Computed values

With DFT-r2SCAN, we obtain for Sc6FeSb2 (P-62m) a modulus of elasticity in shear of 46 GPa and a Young's modulus of 114 GPa.